Task: estimate the r2SCAN+SOC result for AgTeO₂(NO₃) (Pbcn).
Answer: spin-splitting energy ΔE (VB) 0.00 meV, valence-band spin-splitting constant 0.00 eV Å, conduction-band spin splitting Δc 0.00 meV and CB spin-splitting coefficient α 0.00 eV Å